compound & symmetry & case & method & remark & result \\
\hline
intermetallic SrCo$_2$Al$_9$ & #191 & point defect $\mathrm{Pt_{Co}}$, 1 in 4 & DFT (PBEsol) & - & density of states within about 0.4 eV of the Fermi level 0.237 states/eV per atom \\
C14 YOs2 & P63/mmc & Ca substituting for Y, 25% Ca & DFT (r2SCAN) & - & density of states within about 0.4 eV of the Fermi level 0.880 states/eV per atom \\
intermetallic ScFeAl$_2$ & #123 & point defect $\mathrm{Sc_{Al}}^{×}$, 32-atom cell & DFT (PBEsol) & - & density of states within about 0.4 eV of the Fermi level 0.920 states/eV per atom; spin polarisation near the Fermi level 7.38 %; net spin moment of the cell 2.478 μB; largest spin moment on one atom 0.239 μB \\
Ga$_4$AlBN$_4$Sb$_2$ & #8 & - & HISS & - & density of states within about 0.4 eV of the Fermi level 0.070 states/eV per atom \\
ordered In$_{0.5}$Al$_{0.5}$S & #12 & point defect $\mathrm{Cl_{S}}$ (2-fold site), 1 in 16 & DFT (r2SCAN) & - & density of states within about 0.4 eV of the Fermi level 0.053 states/eV per atom \\
hafnium nickel phosphide (Hf$_2$NiP) & #2 & - & rev-vdW-DF2 & - & density of states within about 0.4 eV of the Fermi level 0.638 states/eV per atom \\
intermetallic HfSc$_2$Ru$_4$In & #12 & - & TASK & - & density of states within about 0.4 eV of the Fermi level 0.647 states/eV per atom \\
palladium indium germanide (Pd$_5$InGe) & #123 & point defect $\mathrm{Cu_{Pd}}$ (12-fold site), 1 in 20 & r²SCAN+SOC & - & density of states within about 0.4 eV of the Fermi level 0.275 states/eV per atom \\
intermetallic NpAl$_2$ & #227 & point defect $\mathrm{Sr_{Np}}$, 12.5% Sr & DFT (r2SCAN) & - & density of states within about 0.4 eV of the Fermi level 0.796 states/eV per atom; spin polarisation near the Fermi level 45.21 %; net spin moment of the cell 30.92 μB; largest spin moment on one atom 4.033 μB \\
manganese platinum nitride (Mn$_3$PtN) & #115 & point defect $\mathrm{V_{Mn}}^{×}$ (site 1 of 2), 40-atom cell & DFT (PBEsol) & - & density of states within about 0.4 eV of the Fermi level 0.746 states/eV per atom; spin polarisation near the Fermi level 1.04 %; net spin moment of the cell 3.973 μB; largest spin moment on one atom 2.693 μB \\
Ta2W3C5 & Amm2 & neutral C vacancy (site 3 of 3), 30-atom cell & hybrid DFT (HSE06) & - & density of states within about 0.4 eV of the Fermi level 0.349 states/eV per atom \\
palladium gallium germanide (Pd$_4$Ga$_3$Ge) & #146 & point defect $\mathrm{V_{Ge}}^{×}$, 32-atom cell & r²SCAN+SOC & - & density of states within about 0.4 eV of the Fermi level 0.288 states/eV per atom \\
hafnium silicide (Hf$_3$Si$_2$) & #127 & point defect $\mathrm{Sn_{Si}}$, 1 in 12 & OFR2 & - & density of states within about 0.4 eV of the Fermi level 0.657 states/eV per atom \\
CaMg8 & I4/mmm & - & hybrid DFT (HSE06) & - & density of states within about 0.4 eV of the Fermi level 0.419 states/eV per atom \\
Zr3Pd12In & P4/mmm & neutral Zr vacancy (site 2 of 2), 32-atom cell & r²SCAN+SOC & - & density of states within about 0.4 eV of the Fermi level 0.514 states/eV per atom \\
SnPt3Se8 & C2/m & neutral Pt interstitial, 24-atom cell & rVV10 & doubtful: it relaxed to a cell whose proportions differ from the given one's by over 8% & density of states within about 0.4 eV of the Fermi level 0.275 states/eV per atom \\
Ni3In & P63/mmc & - & HISS & - & density of states within about 0.4 eV of the Fermi level 0.291 states/eV per atom; spin polarisation near the Fermi level -31.18 %; largest spin moment on one atom 0.728 μB \\
Y8Ni & P-62m & neutral Y interstitial, 27-atom cell & hybrid DFT (HSE06) & - & density of states within about 0.4 eV of the Fermi level 0.907 states/eV per atom \\
intermetallic PtPd$_8$ & #139 & point defect $\mathrm{O_{i}}^{×}$, 27-atom cell & hybrid DFT (HSE06) & - & density of states within about 0.4 eV of the Fermi level 1.010 states/eV per atom \\
titanium aluminum carbide (Ti$_3$AlC) & #221 & point defect $\mathrm{As_{Al}}$, 25% As & DFT-LDA & - & density of states within about 0.4 eV of the Fermi level 0.711 states/eV per atom \\
LaPdAuAg & R3m & neutral Au vacancy, 32-atom cell & DFT (r2SCAN) & - & density of states within about 0.4 eV of the Fermi level 0.401 states/eV per atom \\
copper tin oxide (CuSnO$_2$) & #99 & - & TM & - & density of states within about 0.4 eV of the Fermi level 0.455 states/eV per atom \\
scandium zirconium iron germanide (ScZrFeGe$_2$) & #12 & - & DFT-LDA & - & density of states within about 0.4 eV of the Fermi level 0.758 states/eV per atom \\
titanium molybdenum telluride (TiMoTe$_4$) & #164 & point defect $\mathrm{As_{Te}}$ (site 1 of 4), 1 in 24 & vdW-DF3-opt1 & - & density of states within about 0.4 eV of the Fermi level 0.416 states/eV per atom \\
Ni4AuIn & F-43m & neutral Ni vacancy, 24-atom cell & DFT (PBEsol) & - & density of states within about 0.4 eV of the Fermi level 1.068 states/eV per atom; largest spin moment on one atom 0.227 μB \\
intermetallic BaPtGa$_2$ & #166 & point defect $\mathrm{Sr_{Ba}}$, 1 in 8 & DFT (PBEsol) & - & density of states within about 0.4 eV of the Fermi level 0.669 states/eV per atom \\
La4Te2SeS & P2/m & I substituting for Se, 1 in 4 & hybrid DFT (HSE06) & doubtful: the average over energy may be far from the value at the Fermi level itself, and can even change the other way & density of states within about 0.4 eV of the Fermi level 0.405 states/eV per atom \\
intermetallic AuCu$_2$Sn$_3$ & #194 & - & rSCAN & - & density of states within about 0.4 eV of the Fermi level 0.301 states/eV per atom \\
Cr2AlC & R-3m & Ga substituting for Al, 1 in 7 & hybrid DFT (HSE06) & - & density of states within about 0.4 eV of the Fermi level 0.240 states/eV per atom; spin polarisation near the Fermi level 11.17 %; net spin moment of the cell 39.23 μB; largest spin moment on one atom 2.778 μB \\
intermetallic LaIr$_3$Ni$_2$ & #191 & point defect $\mathrm{Pd_{Ni}}$, 1 in 12 & DFT (PBEsol) & - & density of states within about 0.4 eV of the Fermi level 0.920 states/eV per atom \\
CrB-type ZrSi & - & point defect $\mathrm{Au_{Si}}$, 1 in 12 & HISS & - & density of states within about 0.4 eV of the Fermi level 0.304 states/eV per atom \\
D019 Fe$_3$Ga & - & point defect $\mathrm{Au_{Ga}}$, 1 in 6 & DFT (PBEsol) & - & density of states within about 0.4 eV of the Fermi level 0.946 states/eV per atom; spin polarisation near the Fermi level -3.49 %; net spin moment of the cell 38.79 μB; largest spin moment on one atom 2.226 μB \\